Simulation summary

compound; space group; case; functional; remark; calculated band gap [eV]; experimental value
Zn6S5Te; C2; -; HISS; -; 3.16; -
Mn3Ge; R-3m, no. 166; -; LDA; -; 0.00; Mn3Ge (phase not stated): band gap 0 eV (a metal, no gap)
Cu2PdAg5Fe; Fmm2, no. 42; -; PBEsol+DMFT; -; 0.00; -
Ga4InBP6; Cm, no. 8; -; r2SCAN-L; -; 0.71; -
Sr3GeO; Pnma; (100) surface, 14.2 Å film; HISS+SOC; -; 0.34; -
In2Pt4LaCa; P-6m2, no. 187; -; r2SCAN; -; 0.00; -
Ga2PdPtCa (100); P4/nmm, no. 129; 4.1 Å thick layer; r2SCAN+SOC; -; 0.00; -
Sn4CdTe5 (110); I4/mmm, no. 139; 9.4 Å thick layer; r2SCAN; doubtful: the gap is so narrow that the bands may be crossed or inverted; 0.02; -
ThSi2-type USi2 (100); -; 5.8 Å thick layer; PBEsol; -; 0.00; -
Cd3O2Cl2 (001); P2_1/c, no. 14; 14.9 Å thick layer; HSE06; -; 2.93; -
MgGa2S2Te2; P1; -; PBEsol; -; 1.73; -
Rh6CoPt2; -; (100) film, about 11 Å thick (on the ordered crystal's own axes), with Ir for the outermost Rh; HSE06; -; 0.00; -
Ga5IrZr3 (10-10); P-62m, no. 189; 11.5 Å thick layer; HSE06; -; 0.00; -
AlB2-type YB2 (10-11); -; 6.8 Å thick layer; r2SCAN+D3(BJ); -; 0.00; bulk YB2 (P6/mmm): band gap 0 eV (metallic, no gap)
Ru3B (110); Cmcm, no. 63; 13.3 Å thick layer; HSE06; -; 0.00; -
Ti3Zr2Ge4 (010); P2_1/c, no. 14; 6.9 Å thick layer; PBEsol; -; 0.00; -
Al3CuAu2Hf3 (10-10); P-62m, no. 189; 5.8 Å thick layer; PBEsol; -; 0.00; -
Zn2ZrMg (110); Fm-3m, no. 225; 6.9 Å thick layer; HSEsol; -; 0.00; -
WNbS2Se2; C2/m, no. 12; two-dimensional crystal, 2 monolayers; r2SCAN+SOC; -; 0.00; -
V7Ge; I4/mmm; (100) surface, 4.2 Å film; HSE06; -; 0.00; -
Al2Ga3P4Sb (010); Cm, no. 8; 5.9 Å thick layer; HISS; -; 1.19; -
PdRb2F3Cl; Amm2, no. 38; -; HISS; -; 4.79; -
ZnO (100); Pbca, no. 61; 8.2 Å thick layer; HSEsol; -; 2.84; bulk ZnO (hexagonal, P63mc): band gap 3.3 eV
Ga4Zr8B3C; R-3m, no. 166; -; PBEsol; -; 0.00; -
MnCs2Br6; -; film, in (111) orientation,, around 12 Å in thickness, indices relative to the ordered structure's axes; HSE06; -; 1.40; -
CoLa4Cl5; C2/m, no. 12; -; HSE06; -; 0.57; -
α-V2O5 (100); Pmmn, no. 59; 3.5 Å thick layer; HSE06; -; 4.53; bulk V2O5 (Pmmn): band gap 2.3 eV
Au10VNb; C2/m, no. 12; -; r2SCAN; not the ground state; 0.00; -
IrNbMg2 (110); F-43m, no. 216; 9.0 Å thick layer; r2SCAN; -; 0.00; -
Pd8SbP2 (100); C2/m, no. 12; 3.5 Å thick layer; HSEsol; -; 0.00; -
SrPO3F; P21/c; (001) surface, 10.3 Å film; r2SCAN; -; 5.70; -
Ga2Au2Y (100); P4/nmm, no. 129; 4.3 Å thick layer; HSE06; -; 0.00; -